Computed values

low-density a-InGaZnO4 (ρ = 5.53 g/cm³), Ga atom (bonded to 4 O; 3.86 Å from the defect) at an O vacancy holding one H (charge +1; as H on metal; the missing O was bonded to 2 In, 1 Ga and 1 Zn; nearest metals Ga at 1.7 Å, Zn at 2.0 Å, In at 2.6 Å, In at 2.9 Å and Ga at 3.2 Å) | r²SCAN (remark: such values missed their lab check; a learned potential made the glass) | ⁷¹Ga NMR quadrupolar coupling parameter C_Q -7.3 MHz | EFG asymmetry parameter η 0.54